With ωB97M-V/C-PCM//B3LYP-D4, we obtain for the aqueous cleavage of the Ge-Ge bond of GeH2(GeH3)-GeH3 (a cluster model of germanium) by F⁻ with NH4⁺ (adduct-free direct pathway, 1 M etchant as a preformed complex, 3 added explicit waters) (remark: this method missed its lab check; ωB97M-V's barriers for Ge and SiGe are far above those from measured etch rates) a Gibbs free energy barrier at 25 °C (largest rise from the reactants or any preceding minimum) of 150.8 kJ/mol and a log10 of the Eyring rate constant per bond (s⁻¹) at 25 °C and 1 M preassociated etchant of -13.6.

With transition-state theory on optB88-vdW//r2SCAN+rVV10, we obtain for MoCl5 adsorbed on a full inhibitor layer of benzotriazole (bound by benzotriazole → C6H4N3* + ½ H2; 5.0 per nm²), less one molecule per cell, on bare TiN(100) surface (1.78 nm² supercell, gas pressure 10 Pa) (remark: not checked against measurements; it binds more strongly between the inhibitors; its electronic state is in doubt; the adsorbed precursor is ionized, so this holds only at about one per cell; with estimated vibrations) a log10 of the equilibrium fractional coverage by the intact molecule at 400 °C, ignoring reactions of -5.4.

With transition-state theory with Eckart tunneling on ωB97M-V//ωB97X-D3(BJ), we obtain for the exchange reaction SiH<sub>2</sub>I<sub>2</sub>(g) + Al(C<sub>2</sub>H<sub>5</sub>)<sub>3</sub>(g) → SiHI<sub>2</sub>CH<sub>2</sub>CH<sub>3</sub>(g) + AlH(C<sub>2</sub>H<sub>5</sub>)<sub>2</sub>(g) (remark: not checked against measurements) a base-10 logarithm of the limiting high-pressure rate constant k<sub>∞</sub> in cm³ molecule⁻¹ s⁻¹ at 100 °C of -24.8, a base-10 logarithm of the limiting high-pressure rate constant k<sub>∞</sub> in cm³ molecule⁻¹ s⁻¹ at 200 °C of -23.0, a base-10 logarithm of the limiting high-pressure rate constant k<sub>∞</sub> in cm³ molecule⁻¹ s⁻¹ at 300 °C of -21.9 and a base-10 logarithm of the limiting high-pressure rate constant k<sub>∞</sub> in cm³ molecule⁻¹ s⁻¹ at 400 °C of -21.0.

With binary-encounter-Bethe (BEB) theory on Hartree-Fock orbitals with an ωB97M-V threshold, we obtain for gaseous BCl(OiPr) (name: chloro(isopropoxo)boron) (remark: not checked against measurements) a 50 eV total electron ionisation (EI) cross-section of 12.7 Å², a 70 eV total electron ionisation (EI) cross-section of 13.6 Å², a 100 eV total electron ionisation (EI) cross-section of 13.4 Å², a 200 eV total electron ionisation (EI) cross-section of 10.8 Å², a 500 eV total electron ionisation (EI) cross-section of 6.36 Å² and a 1000 eV total electron ionisation (EI) cross-section of 3.87 Å².